Computed values

r2SCAN+rVV10 run on AsInSeZn (No. 115) finished: formation energy = -0.51 eV per atom
r2SCAN+rVV10 run on K3YF6 (potassium hexafluoroyttrate) (No. 14) finished: formation energy = -3.62 eV per atom
r²SCAN run on BaMg6Hg4 (P-6m2) finished: formation energy = -0.34 eV per atom
r²SCAN run on IrLaSn (No. 189) finished: formation energy = -0.88 eV per atom